Simulation summary

At the r²SCAN level, an O atom (bonded to 1 In and 2 Ga; 1.81 Å from the defect) at interstitial H (charge -1; as a hydroxyl; nearest metals Ga at 2.3 Å, Zn at 2.6 Å, Ga at 2.7 Å, Ga at 3.0 Å and In at 3.6 Å) in amorphous InGaZnO4 of low density (5.24 g/cm³) (remark: not checked against measurements; a learned potential made the glass; metals trap two of the electrons, and in HSE06 such forms are almost never as stable as charge +1; without the cell's charged background, about 0.2 eV higher per unit of positive charge; with the core hole its sign may differ) shows an initial-state O 1s binding-energy shift (relative to its element's mean in the defect-free film) of 0.72 eV and an initial-state O 1s binding-energy shift (relative to the same atom without the defect) of 0.42 eV.

According to r²SCAN+rVV10, octafluorocyclobutane adsorbed on bare Pt(111) (coverage 0.94 per nm², intact) has a shortest nonbonded distance from adsorbate F to surface Pt of 3.20 Å.

According to B2GP-PLYP-D3(BJ)//ωB97X-D3(BJ), gaseous IrS2 (name: iridium disulfide) (remark: not checked against measurements) has an adiabatic electron affinity of 3.24 eV and an anion vertical detachment energy of 3.15 eV.

At the RPBE//r²SCAN+rVV10 level, the reaction Hf* + 4 F* + SiI4(g) → Hf vacancy + HfF3I(g) + SiFI3(g) at a top Hf atom (originally bonded to 6 F) on amorphous-state HfF4 (1.39 nm² supercell) (remark: r2SCAN+rVV10 missed its lab check on which materials etch; one site of one small amorphous model) shows an overall reaction energy per atom removed of 0.58 eV.

According to transition-state theory on HSE06-D3(BJ)//r²SCAN+rVV10, bis(ethylcyclopentadienyl)ruthenium adsorbed on a full inhibitor layer of aniline (bound by aniline + OH* → C6H6N* + H2O; 4.2 per nm²), less one molecule per cell, on a-HfO2 (6.7 OH/nm²) (surface cell area 1.19 nm²) (remark: not checked against measurements; one patch of a glass that a learned potential made; with estimated vibrations) has a Arrhenius activation energy of molecular desorption (250 °C) of 0.75 eV, a log10 of the rate constant of molecular desorption in s⁻¹ (150 °C) of 9.3, a log10 of the rate constant of molecular desorption in s⁻¹ (250 °C) of 11.0 and a log10 of the rate constant of molecular desorption in s⁻¹ (350 °C) of 12.1.

At the PBEsol (partly with r²SCAN force constants) + T-matrix and Boltzmann transport level, P on Ga's site in β-Ga2O3 (C2/m) (tetrahedral Ga site, charge +2, no free-carrier scattering, 1e20 defects/cm³, 300 K, relaxation-time approximation) (remark: the same calculation in r2SCAN missed its lab check on dopants that give free carriers; the defect's scattering is probably a little low) shows a phonon frequency (below which 50% of the heat is carried) of 2.0 THz and a phonon mean free path (below which 50% of the heat is carried) of 80 nm.

At the transition-state theory on rev-vdW-DF2//r²SCAN+rVV10 level, the reaction O-H* + HfI4 → O-HfI3* + HI on a-TiO2 (4.1 OH/nm²) (1.46 nm² slab cell, gas phase at 10 Pa) (remark: not checked against measurements; one patch of a glass that a learned potential made) shows a Arrhenius activation energy of desorption of the gaseous product (250 °C) of 0.33 eV and a log10 of the rate constant of desorption of the gaseous product in s⁻¹ (250 °C) of 12.1.

At the scalar-relativistic Hartree-Fock level, a two-atom system of uncharged Mg and Pt in free space (lowest electronic state found, head-on collision, vs. center-of-mass energy) (remark: not checked against measurements) shows a distance of closest approach (at 300 eV) of 0.784 Å, a distance of closest approach (at 1000 eV) of 0.553 Å and a distance of closest approach (at 3000 eV) of 0.3827 Å.

According to one-shot HSE06 on r²SCAN+rVV10 orbitals and geometries, a t-Hf0.5Zr0.5O2 (101) slab in vacuum (P42/nmc, 2 cation layers) (indices based on a 3.6 × 3.6 × 5.2 Å unit cell, layered Hf/Zr ordering, bare surfaces) (remark: this method missed its lab check; the k-mesh can miss a band edge) has an ionisation energy (from the bulk band edge, face with the higher vacuum level) of 8.41 eV and an ionisation energy (from the bulk band edge, face with the lower vacuum level) of 8.37 eV.

At the rev-vdW-DF2//r²SCAN+rVV10 level, HfF4 on an amorphous SiO2 film surface with [OH] = 4.1 nm⁻² (adsorbed as the whole molecule, 0.69 per square nanometre) (remark: the same calculation in r2SCAN+rVV10 missed its lab check; one small patch, and a learned potential made the glass; the surface is metastable, as it has a lower form) shows an adsorption energy (negative if bound) of -1.30 eV.

According to r²SCAN+rVV10//rev-vdW-DF2, the elementary step CH2OH* + * → CHOH* + H* on tetragonal WSi2(112) with Si termination (remark: the same calculation in rev-vdW-DF2 missed its lab check) has an activation barrier from the adsorbed reactant of 1.70 eV.

According to rev-vdW-DF2 on r²SCAN+rVV10 geometries, lone Rh atom on a substrate-free h-BN monolayer having a divacancy (remark: the same calculation in r2SCAN+rVV10 missed its lab check) has a binding energy (at its deepest site, against the free atom, positive if bound) of 7.98 eV, an energy relative to the free atom (at the transition state for passing through) of -7.21 eV, an energy relative to an adatom on the pristine sheet (at its deepest site) of -6.65 eV and an energy relative to an adatom on the pristine sheet (at the transition state for passing through) of -5.88 eV.